r²SCAN run on La3Zn2Al3 [Cmcm, no. 63] finished: elastic stiffness constant C44 = 22.5 GPa, elastic stiffness constant C55 = 53.5 GPa, elastic stiffness constant C66 = 36.9 GPa
r²SCAN+U run on PbUF6 [Cmme, no. 67] finished: Pb 6s orbital occupancy per atom = 1.9, DOS-weighted average of E − E_VBM over occupied Pb 6s states = -6.41 eV, Pb 6p orbital occupancy per atom = 0.6, DOS-weighted average of E − E_VBM over occupied Pb 6p states = -5.63 eV, U 6d orbital occupancy per atom = 1.2, DOS-weighted average of E − E_VBM over occupied U 6d states = -5.72 eV
r²SCAN run on Ti5Ir6Cu [Immm] finished: average volume per atom = 15 Å³ per atom
HSE run on RbSmHgTe3 [Cmcm, no. 63] (remark: 4f levels left out) finished: calculated bandgap energy = 1.6 eV
r²SCAN with spin–orbit coupling run on C16H11BrN2O3 [P-1, no. 2] finished: valence-band spin splitting Δv = 0.00 meV, k-linear spin-splitting coefficient of the valence band = 0.00 eV Å, conduction-band spin splitting = 0.00 meV, conduction-band spin-splitting coefficient α = 0.00 eV Å
r²SCAN run on AgAuF7 [Pnma, no. 62] finished: total magnetic moment per atom = 0.0 μ_B/atom
r²SCAN run on V2RuPt8 [C2/m, no. 12] finished: average volume per atom = 15 Å³ per atom
r²SCAN+U run on LiAgNpBr6 [P-31c] finished: bromine electric field gradient (Vzz) = 13.7 ×10²¹ V/m², Br quadrupolar asymmetry parameter ηQ = 0.91, modulus of the bromine nuclear quadrupole coupling e²Qq/h = 102 MHz, position of the highest-frequency peak in the bromine NQR spectrum = 57.6 MHz
r²SCAN run on SrGa2Al6 [P4/mmm] finished: Ga 4s orbital occupancy per atom = 1.2, centre of gravity of the occupied Ga 4s states with respect to the Fermi energy = -6.61 eV, Ga 4p orbital occupancy per atom = 2.5, centre of gravity of the occupied Ga 4p states with respect to the Fermi energy = -3.03 eV, Al 3p orbital occupancy per atom = 2.1, centre of gravity of the occupied Al 3p states with respect to the Fermi energy = -4.23 eV
r²SCAN run on TiZn2Al [P4/mmm, no. 123] finished: unscreened Drude plasma frequency ħω_p = 4.69 eV, smallest principal Drude plasma energy ħω_p = 4.27 eV, lowest plasmon excitation energy = 15.05 eV, total solar absorptance of an opaque surface = 48 %, T_vis of a 10 nm film = 26 %, spectral width of the hyperbolic regime = 0.00 eV
r²SCAN run on La3Pd2Sn2 [Pbcm, no. 57] finished: N(EF) with SOC = 0.47 per eV per atom
r²SCAN+U run on CoPtRuO6 [P-31c] finished: μ0M = 0.051 T, spin polarization at the Fermi level = 4 %
r²SCAN+rVV10 run on Tl2PuI2Br4 [Immm, no. 71] finished: electron density-of-states effective mass = 8.6 m₀, effective density of states in the conduction band at 300 K = 6.3e+20 cm^-3, energy separation to the next conduction band of the same spin = 0.14 eV, mh = 3.9 m₀, hole density-of-states effective mass = 3.7 m₀, VB effective density of states at 300 K = 1.8e+20 cm^-3
r²SCAN+rVV10 run on Ag2SbTe2Se [Cmc21, no. 36] finished: Fermi-level DOS projected onto Ag 4d orbitals (per eV per Ag atom) = 0.26, Fermi-level DOS projected onto Sb 5s orbitals (per eV per Sb atom) = 0.053, Fermi-level DOS projected onto Sb 5p orbitals (per eV per Sb atom) = 0.099, Fermi-level DOS projected onto Te 5s orbitals (per eV per Te atom) = 0.008, Fermi-level DOS projected onto Te 5p orbitals (per eV per Te atom) = 1.06, Fermi-level DOS projected onto Se 4p orbitals (per eV per Se atom) = 0.65
r²SCAN run on Zr3Ir [I-42m, no. 121] finished: net spin moment with SOC = 0.21 μB per formula unit
r²SCAN run on Ti2TcGa [P4/mmm, no. 123] finished: Ti–Tc nearest-neighbor distance = 2.67 angstrom, Ti–Ga nearest-neighbor distance = 2.74 angstrom